DFT results

surface reaction AlH(CH3)2Cl_ads → Al(CH3)2Cl_ads + H_ads on Al3Sc(111), Al/Sc termination by optB88-vdW//rev-vdW-DF2 (remark: this method puts whole depositions too far uphill) → energy of reaction with all species adsorbed separately -0.20 eV
amorphous Al2O3 with 7.2 OH per nm², reaction O-H* + WCl5 → O-WCl4* + HCl at a full inhibitor layer of acetylacetone (enol) (bound by Hacac + OH* → C5H7O2* + H2O; 3.6 per nm²), less one molecule per cell,, 1.11 nm² cell by r2SCAN+rVV10 (remark: not checked against measurements; a product has no bond to the surface, and might desorb; a surface atom is drawn up, over an unknown barrier; one patch of a glass that a learned potential made; the slab has a lower form) → reaction energy with the products still adsorbed, referenced to the separated reactants -1.83 eV, overall energy change of reaction from isolated reactants to isolated products -1.46 eV
cyclo[C(CH2)CCCHCH] adsorbed on Sc/Si-terminated ScSi(010) (axes c < a < b) by RPBE//rev-vdW-DF2 (remark: the same calculation in rev-vdW-DF2 missed its lab check) → ΔE_f [CH4(g)/H2(g) reference] 8.03 eV
GaN (wurtzite), Sr content 25% and Zr content 25% of cation sites, stress-free, one quasi-random Ga24Sr12Zr12N48 cell by hybrid DFT (HSE06) (remark: not checked against measurements) → lattice parameter a 3.504 Å, unit-cell edge c 5.404 Å
[Cu(CH4N2O)(H2O)2]+ (solvent: water), distorted T-shaped, singlet, ligand bound by 1 carbonyl O; ligand, in any protonation state: urea by B3LYP-D4/C-PCM with no outer waters → maximum harmonic frequency ω_max 3836 cm-1
hydroxylated m-ZrO2(-111) slab with 4.5 bridge-bonded OH per nm² of surface, C atom (in C6H6N; bonded to N and 2 C) of the adsorbed product of the step OH* + aniline → NHPh* + H2O, coverage 0.75 per nm² by PBEsol ΔSCF on r2SCAN+rVV10 geometries (remark: its lab check passed, but had no case like this; the product may have lower forms) → E_B(C 1s) (adsorbate-free surface E_vac = 0, calibrated to one experimental line) 290.02 eV
SiC [No. 216], screw-oriented perfect dislocation, Burgers vector 1/2⟨110⟩, line along ⟨110⟩, core structure: shuffle set, in the middle of a six-membered ring, dipole array with cores 15 Å apart by DFT (r2SCAN) (remark: the same calculation in HSE06 missed its lab check) → highest occupied electronic state referenced to the bulk valence band edge (bulk E_g = 1.72 eV) 0.31 eV, energy of the lowest empty state with respect to the top of the bulk valence band, at a bulk energy gap of 1.72 eV 1.66 eV
reaction Ti(CH3CH(CH3)O)3(CH3C(CH3)O)* → Ti(CH3CH(CH3)O)3* + CH3C(CH3)O* on Al-terminated γ-TiAl(110) by harmonic transition-state theory on RPBE//rev-vdW-DF2 (remark: the barrier may be too low, as DFT didn't follow the whole path) → base-10 logarithm of the forward reaction rate constant in s⁻¹ at 200 °C 3.8, base-10 logarithm of the forward reaction rate constant in s⁻¹ at 300 °C 5.5, base-10 logarithm of the forward reaction rate constant in s⁻¹ at 400 °C 6.7, log10 k_b (s⁻¹ per site, unit coverages) at 300 °C 0.8
reaction RuCp2(g) + 1/3 Si3H8(g) → RuSi(s) + 2 CpH(g) + 1/3 H2(g) by RPBE//rev-vdW-DF2 (remark: this method missed its lab check, putting depositions too far uphill) → ΔE_elec of reaction -1.27 eV, reaction Gibbs energy at 200 °C with all gaseous species at partial pressures of 1 bar -1.94 eV, reaction Gibbs energy at 300 °C with all gaseous species at partial pressures of 1 bar -2.09 eV, reaction Gibbs energy at 400 °C with all gaseous species at partial pressures of 1 bar -2.24 eV
Rh [No. 225], under a constant hydrostatic pressure of 8 GPa, in tension along [100], other stresses relaxed, stress and strain counted from the hydrostatic state by DFT (r2SCAN) (remark: run without spin, though a magnetic state lies lower at the highest stress; past the first instability in r2SCAN) → ΔH at tensile strain ε = 12.5% 191.2 meV atom⁻¹, ΔH at tensile strain ε = 15% 259.6 meV atom⁻¹, ΔH at tensile strain ε = 17.5% 330.9 meV atom⁻¹, ΔH at tensile strain ε = 20% 403.9 meV atom⁻¹, ΔH at tensile strain ε = 22.5% 478.4 meV atom⁻¹, ΔH at tensile strain ε = 25% 554.3 meV atom⁻¹
tetragonal (P42/nmc) Hf0.5Zr0.5O2 with Ba on 3.12% of the cation sites and compensating vacancies on 1.56% of the O sites, clamped to the polar phase's (001) plane at 0% biaxial strain, in its own lowest orientation, one quasi-random Zr16Hf15BaO63 cell by r2SCAN+rVV10 (remark: not checked against measurements; the tetragonal cell is distorted, and is tetragonal only on average) → shortest lattice parameter of the pseudocubic cell 5.043 Å, intermediate pseudocubic lattice constant 5.122 Å, max(a_pc, b_pc, c_pc) 5.272 Å
substitutional Cl at the O site in a-InGaZnO with In:Ga:Zn = 1:2:1, Fermi level at the conduction band minimum, against ½Cl2 and ½O2 by HSE06 (relaxed in HSE06) (remark: a learned potential made the glass; not checked against measurements; some of its traps are shallow in r2SCAN, and may ionise in a larger cell) → std. dev. of formation energy over sites, q = -1 0.59 eV
NbP [No. 109], freestanding 1.17-nm-thick (100)-oriented thin film, 7 atomic layers, 300 K, current along [001] by DFT (r2SCAN) (remark: not checked against measurements; magnetic here, unlike the bulk, perhaps spuriously; functionals differ widely on its moments) → Sharvin conductance per unit width with E_F shifted by -0.2 eV 2.26 G₀/nm, Sharvin conductance per unit width with E_F shifted by -0.1 eV 2.75 G₀/nm, Sharvin conductance per unit width with E_F shifted by +0.1 eV 1.17 G₀/nm, Sharvin conductance per unit width with E_F shifted by +0.2 eV 1.22 G₀/nm
AlN [No. 186], Cd_Al at the (10-10) IDB* inversion domain boundary, charge -1 by HSE06 on r2SCAN geometries (remark: not checked against measurements) → ΔE_seg (site adjacent to the fault plane, nearest position, negative = segregation favored) -0.010 eV, ΔE_seg (most favorable site near the fault, negative = segregation favored) -0.044 eV
interstitial H in amorphous InGaZnO4 (cooled at 270 K/ps), 168-atom sample no. 3 by HSE06 (relaxed in HSE06) (remark: a learned potential made the glass; not checked against measurements; the RPA puts such levels lower in energy) → level depth E_C − ε(+1/-1) with each charge at its own most stable site (charge -1 limited to the hydride form) -0.99 eV, trap depth below E_C of the (+1/-1) level, with the energetically preferred site taken for each charge -0.64 eV
step BCl* + H* → HCl* + B* on the (111) facet of Ir by rev-vdW-DF2 (remark: this method missed its lab check; only an estimate, as no saddle converged) → E_a relative to separately adsorbed reactants 1.90 eV